Task: estimate the DFT (r2SCAN) result for a (100)-oriented surface of Nb$_{5}$MoSn$_{2}$ [P$\bar{4}$m2] (terminated by half a layer of NbMoSn over Nb).
Answer: isotropic part of the surface stress tensor (positive for tension) 1.8 N/m

Q: What does DFT (r2SCAN) give for a (110)-oriented surface of BaNi$_{2}$Si$_{2}$ [Cmcm] (terminated by 2 Si over BaNi$_{2}$)?
A: The isotropic part of the surface stress tensor (positive for tension) is 1.0 N/m.

Q: What does r2SCAN+rVV10 give for a (10$\bar{1}$0)-oriented surface of RbYTe$_{2}$ [P6$_{3}$/mmc] (terminated by Rb (out of RbTe$_{2}$) over 2 Te (out of RbTe$_{2}$) and 2 Y)?
A: The isotropic part of the surface stress tensor (positive for tension) is 0.3 N/m.

Task: estimate the DFT (r2SCAN) result for a (0001)-oriented surface of NdCuSi [P6$_{3}$/mmc] (terminated by half a layer of Nd over CuSi).
Answer: isotropic part of the surface stress tensor (positive for tension) 0.2 N/m